DFT results

low-density a-InGaZnO<sub>4</sub> model with ρ = 5.24 g·cm⁻³, O atom (bonded to 1 In and 2 Zn; 3.02 Å from the defect) at an O vacancy holding two H (charge +2; as one H on metal and a hydroxyl; the missing O was bonded to 2 Ga and 1 Zn; nearest metals Ga at 1.8 Å, Zn at 2.0 Å, Ga at 2.7 Å, Zn at 3.1 Å and Zn at 3.6 Å) / r2SCAN (remark: such values missed their lab check; a learned potential made the glass) / ¹⁷O NMR quadrupolar coupling parameter C_Q 4.70 MHz / quadrupolar asymmetry parameter η<sub>Q</sub> 0.24